1. IrCs₄O₄ in C2/m: HSE06 theoretical energy gap 2.1 eV
2. PbCaF4 in P4/mmm: PET-MAD-S 1.6+D3(BJ) (machine-learned potential) cell volume per atom 15 A^3/atom